Calculated properties

| Crystal | Case | Theory | Remark | Initial-state Zn 1s binding-energy shift (relative to its element's mean in the defect-free film) [eV] | Initial-state Zn 1s binding-energy shift (relative to the same atom without the defect) [eV] |
|---|---|---|---|---|---|
| amorphous 5:1:6 indium-gallium-zinc oxide | Zn atom (bonded to 4 O; 2.91 Å from the defect) at an O vacancy holding one H (charge -1; as H on metal; the missing O was bonded to 1 In, 1 Ga and 2 Zn; nearest metals Zn at 2.0 Å, In at 2.1 Å, Zn at 2.3 Å, Ga at 2.4 Å and Zn at 2.9 Å) | r2SCAN | not checked against measurements; a learned potential made the glass; it may ionize in a larger cell; metals trap two of the electrons, and in HSE06 such forms are almost never as stable as charge +1; without the cell's charged background, about 0.2 eV higher per unit of positive charge; with the core hole its sign may differ | 0.23 | 0.10 |